Compound  Case  Method  Remark  Calculated energy gap between the highest occupied and lowest unoccupied bands of the doped cell on the k-point mesh [eV]
Si3Ge (P-4m2) doped with lead to 3.8×10²⁰ cm⁻³ (1.04% of the silicon sites)  ordered alloy, periodic neutral dopants, site beside 2 Si and 2 Ge, undoped r2SCAN lattice, site symmetry mm2, no SOC  DFT-r2SCAN  not checked against measurements; another form is close in energy, and other methods may prefer it  0.512
Si-substituted AlN (P63mc, Al-site dopant fraction 2.78%, dopant concentration 1.3×10²¹ cm⁻³)  neutral dopants repeated periodically, r2SCAN lattice constants of the undoped host, site symmetry m (Cs), SOC neglected  LAK on r2SCAN geometries  not checked against measurements; another form is close in energy, and other methods may prefer it; other states lie between the host-like edges  0.889
AlP (space group F-43m) doped with O to 1.5×10²¹ cm⁻³ (6.25% substitution of P)  periodic doping, neutral charge state, lattice vectors held at pristine r2SCAN values, 3m symmetry at the dopant, SOC off  LAK on r2SCAN geometries  not checked against measurements; other states lie between the host-like edges  0.476
MgZnO2:Hf (space group Pmc2₁) with Hf substituting 12.5% of Zn, [Hf_Zn] = 2.6×10²¹ cm⁻³  ordered-alloy model without spin-orbit coupling, periodic arrangement of neutral dopant atoms, undoped bulk r2SCAN cell dimensions  DFT-r2SCAN  not checked against measurements; the host is distorted throughout the cell  1.440
diamond-structure Ge (Fd-3m) in which Mn replaces 1.56% of the atoms (N_Mn = 6.8×10²⁰ cm⁻³)  periodic dopants in the neutral charge state, undoped r2SCAN lattice vectors, spin-orbit effects omitted, bottom of the conduction band taken at L  HSE06 on r2SCAN geometries  not checked against measurements; a negative gap means that bands overlap; its carriers are neither clearly free nor bound  -0.494
HfS2 (P-3m1) with Re on 11.1% of the Hf sites (1.7×10²¹ cm⁻³)  bulk layered crystal, periodic array of neutral dopants, at the undoped r2SCAN+rVV10 lattice, no spin-orbit coupling  r2SCAN on r2SCAN+rVV10 geometries  not checked against measurements; other states lie between the host-like edges  1.029
Ce-doped rutile GeO2 (P42/mnm) with 2.08% of the Ge sites substituted (7.5×10²⁰ cm⁻³)  neutral dopant array, unrelaxed cell (undoped r2SCAN lattice), site symmetry mmm, SOC off  LAK on r2SCAN geometries  not checked against measurements; another form is close in energy, and other methods may prefer it; other states lie between the host-like edges  2.659
heavily doped ZnSe (F-43m) with 1.56% substitution of Zn by In ([In] = 3.4×10²⁰ cm⁻³)  non-SOC calculation, ordered array of neutral impurities, host at its undoped r2SCAN lattice constants  TASK on r2SCAN geometries  not checked against measurements; a negative gap means that bands overlap; its carriers are neither clearly free nor bound  -0.183